First-principles data

Crystal, Functional, Remark, Reaction enthalpy at 298 K [eV]
the reaction 5 MoO2Br2(g) + 18 SiH3N(CH3)2(g) → Mo5Si3(s) + 18 HN(CH3)2(g) + 5 SiBr2(g) + 10 SiO(g) + 18 H2(g), ωB97M(2) with measured sublimation enthalpies and rev-vdW-DF2's formation energy of the solid, the same calculation in ωB97M-V missed its lab check, 14.55
reaction NiCp2(g) + H2(g) → Ni(s) + 2 CpH(g), ωB97M(2) with measured sublimation enthalpies, the same calculation in ωB97M-V missed its lab check, 0.18